Simulation summary

When polar o-HfO2 co-doped on the cation sublattice with Sc (6.25%) and Ta (6.25%) (fully relaxed, one Hf28Sc2Ta2O64 SQS, lowest unconstrained polarization switching pathway found for 32 f.u.) is calculated with r2SCAN+rVV10, the volume per cation site (at the transition state) is 32.66 Å³ and the theoretical band gap (at the transition state) is 4.24 eV. We ran r2SCAN+rVV10 on antipolar Pbca-HfO2 with 6.25% of the host cations replaced by silicon (0% biaxial strain relative to the polar phase's (111) plane, lowest-energy orientation for this phase, one Hf30Si2O64 SQS cell) and found that its volume per cation site is 32.65 Å³ and its mean in-plane stress (positive if tensile) is 1.9 GPa. We ran r2SCAN+rVV10 on layered hexagonal (held flat) GaN with B on 20.8% of the cation sites (stress-free, one quasi-random Ga38B10N48 cell) and found that its volume per cation site is 21.92 Å³ and its c/a ratio is 1.743. When Sc-doped layered hexagonal AlN (50% of cation sites, layers held flat) (+1% biaxial strain relative to the wurtzite phase's (0001) plane, one Al24Sc24N48 SQS cell) is calculated with r2SCAN+rVV10, the volume per cation site is 22.37 Å³, the c/a ratio is 1.293 and the mean in-plane stress (positive if tensile) is -9.8 GPa. When lanthanum and niobium co-doped ZrO2, antipolar orthorhombic phase (Pbca), at 3.12% and 3.12% of cation sites, respectively (no applied stress, one SQS realization with cell contents Zr30LaNbO64) is calculated with r2SCAN+rVV10, the volume per cation site is 33.91 Å³. When antipolar orthorhombic (Pbca) ZrO2 with Ba on 3.12% of the cation sites and compensating vacancies on 1.56% of the O sites (clamped to the polar phase's (111) plane at -2% biaxial strain, in its own lowest orientation, one quasi-random Zr31BaO63 cell) is calculated with r2SCAN+rVV10, the volume per cation site is 33.36 Å³ and the mean in-plane stress (positive if tensile) is -6.4 GPa. We ran r2SCAN+rVV10 on barium-doped tetragonal ZrO2 (space group P42/nmc) with Ba on 6.25% of its cation sites and compensating vacancies on 3.12% of its O sites (0% biaxial strain relative to the polar phase's (111) plane, lowest-energy orientation for this phase, one Zr30Ba2O62 SQS cell) (remark: the tetragonal cell is distorted, and is tetragonal only on average) and found that its volume per cation site is 34.26 Å³ and its mean in-plane stress (positive if tensile) is -0.7 GPa. When polar orthorhombic (Pca21) HfO2 with N on 3.12% of the anion sites and compensating vacancies on 1.56% of the O sites (stress-free, Hf32O61N2 cell) is calculated with r2SCAN+rVV10, the volume per cation site is 33.21 Å³ and the mean polar displacement of the anions from their fluorite sites is 0.274 Å. When (Li, In)-codoped w-ZnO with Li on 8.33% and In on 8.33% of cation sites (fully relaxed, one Zn40Li4In4O48 SQS, lowest unconstrained polarization switching pathway found for 48 f.u.) is calculated with r2SCAN+rVV10, the volume per cation site (at the transition state) is 24.19 Å³, the c/a ratio (at the transition state) is 1.584 and the theoretical band gap (at the transition state) is 0.98 eV. When polar Pca2₁ HfO2 containing Pb on 3.12% of cation sites together with compensating O-site vacancies on 1.56% of O sites (fully relaxed at zero stress, one Hf31PbO63 special quasirandom structure, uniform switching path that exchanges the polar and spacer layers) is calculated with r2SCAN+rVV10 (remark: another path to the same state is lower), the volume per cation site (at the transition state) is 35.28 Å³ and the theoretical band gap (at the transition state) is 3.78 eV. We ran r2SCAN+rVV10 on layered hexagonal (held flat) AlN with Zn on 16.7% of the cation sites and Ti on 16.7% of the cation sites (stress-free, one quasi-random Al32Zn8Ti8N48 cell) and found that its volume per cation site is 20.50 Å³ and its c/a ratio is 1.269. When rock salt-type AlN:Sc (33.3% of cations) (no applied stress, one SQS realization with cell contents Al32Sc16N48) is calculated with r2SCAN+rVV10, the volume per cation site is 18.68 Å³.